Computed values

transition-state theory on HSE06-D3(BJ)//r2SCAN+rVV10 run on SiOCH, modeled as methylated amorphous SiO2 with 2.8 Si-CH3 and 1.4 OH per nm², reaction O-H* + SiH(NMe2)3 → O-SiH(NMe2)2* + HNMe2 (SiH(NMe2)3 = tris(dimethylamino)silane), 1.45 nm² cell, gas at 10 Pa (remark: r2SCAN+rVV10 missed its lab check on sticking probabilities; one patch of a glass that a learned potential made; the slab may have a lower form) finished: base-10 logarithm of the reverse rate coefficient in s⁻¹ at 250 °C = 0.0
transition-state theory on optB88-vdW//r2SCAN+rVV10 run on W-terminated WC(0001), bare, reaction Hf(NMe2)4 → C8H23HfN4* + H* (by C-H scission; Hf(NMe2)4 = tetrakis(dimethylamido)hafnium) at a full inhibitor layer of aniline (bound by aniline → C6H6N* + ½ H2; 3.4 per nm²), less one molecule per cell,, 0.88 nm² cell, gas at 10 Pa (remark: not checked against measurements; the layer has a lower form; with estimated vibrations) finished: base-10 logarithm of the reverse rate coefficient in s⁻¹ at 250 °C = 8.6, log10 of the reactive sticking probability at 250 °C = -1.8
transition-state theory on rev-vdW-DF2//r2SCAN+rVV10 run on a-Si3N4 with an areal density of 4.3 per nm² for NH2 and 4.3 per nm² for NH, reaction CCTBA → Co2(CO)5(C6H10)* + CO (CCTBA = dicobalt hexacarbonyl tert-butylacetylene), 1.16 nm² cell, gas at 10 Pa (remark: this method missed its lab check on sticking probabilities; a lower, reacted state exists; its edge-sharing tetrahedra may be unusually reactive; one patch of a glass that a learned potential made; the reference surface relaxed to a lower form; the slab has a lower form) finished: base-10 logarithm of the reverse rate coefficient in s⁻¹ at 250 °C = 7.8, log10 of the reactive sticking probability at 250 °C = -10.3
transition-state theory on optB88-vdW//r2SCAN+rVV10 run on W (110), bare, reaction C4H9S* + NH3 → BuSH + NH2* at a full inhibitor layer of butanethiol (bound by BuSH → C4H9S* + ½ H2; 6.1 per nm²), 1.48 nm² cell, gas at 10 Pa (remark: r2SCAN+rVV10 missed its lab check on layers' densities and losses) finished: base-10 logarithm of the reverse rate coefficient in s⁻¹ at 250 °C = 7.1, activation energy from the local Arrhenius slope for gaseous product desorption at 250 °C = 1.09 eV, common logarithm of k_des in s⁻¹ for the volatile product at 250 °C = 8.0, log10 of the reactive sticking probability at 250 °C = -15.3
transition-state theory on r2SCAN+rVV10 run on amorphous HfO2 with 6.7 OH per 100 Å² of surface, reaction MoCl5 → MoCl4* + Cl* at a full inhibitor layer of acetylacetone (enol) (bound by Hacac + OH* → C5H7O2* + H2O; 3.3 per nm²), less one molecule per cell,, 1.19 nm² cell, gas at 10 Pa (remark: not checked against measurements; from a constrained structure, not a true saddle; one patch of a glass that a learned potential made; other bonds change too; the inhibitors move aside, over an unknown barrier; the top may be a constrained point on the way into the layer; with estimated vibrations) finished: base-10 logarithm of the reverse rate coefficient in s⁻¹ at 400 °C = 3.0
transition-state theory on HSE06-D3(BJ)//r2SCAN+rVV10 run on amorphous Al2O3 with 7.2 OH per nm², reaction O-H* + MoO2(acac)2 → O-MoO2(acac)* + Hacac (MoO2(acac)2 = bis(acetylacetonato)dioxomolybdenum) at a full inhibitor layer of acetic acid (bound by AcOH + OH* → C2H3O2* + H2O; 5.4 per nm²), 1.11 nm² cell, gas at 10 Pa (remark: not checked against measurements; one patch of a glass that a learned potential made; the inhibitors move aside, over an unknown barrier; the reference layer relaxed to a lower form; the slab has a lower form; with estimated vibrations) finished: base-10 logarithm of the reverse rate coefficient in s⁻¹ at 250 °C = 3.6, log10 of the reactive sticking probability at 250 °C = -26.5
transition-state theory on HSE06-D3(BJ)//r2SCAN+rVV10 run on hydroxylated hexagonal La2O3(0001) (10.0 OH/nm²), reaction Ru(tmm)(CO)3 → RuC7H6O3* (in which the surface's O-H bond parts; Ru(tmm)(CO)3 = tricarbonyl(trimethylenemethane)ruthenium), 1.20 nm² cell, gas at 10 Pa (remark: r2SCAN+rVV10 missed its lab check on sticking probabilities; the slab has a lower form; the surface has many forms, and lower ones may exist) finished: base-10 logarithm of the reverse rate coefficient in s⁻¹ at 250 °C = 2.2
transition-state theory on rev-vdW-DF2//r2SCAN+rVV10 run on amorphous Ta2O5 with 4.7 OH per nm², reaction O-H* + Ru(cymene)(chd) → O-Ru(cymene)(chd·H)* (Ru(cymene)(chd) = (1,3-cyclohexadiene)(p-cymene)ruthenium), 1.27 nm² cell, gas at 10 Pa (remark: this method missed its lab check on sticking probabilities; a lower path may exist; one patch of a glass that a learned potential made; other bonds change too; the slab has a lower form) finished: base-10 logarithm of the reverse rate coefficient in s⁻¹ at 250 °C = 9.7